Calculated properties

Formula, Space group, Functional, rms vibrational amplitude of barium along a single axis at T = 298 K [Å], rms vibrational amplitude of strontium along a single axis at T = 298 K [Å], rms vibrational amplitude of copper along a single axis at T = 298 K [Å], rms vibrational amplitude of selenium along a single axis at T = 298 K [Å], rms vibrational amplitude of fluorine along a single axis at T = 298 K [Å]
BaSrCu2Se2F2, P4mm, r2SCAN, 0.095, 0.099, 0.176, 0.112, 0.108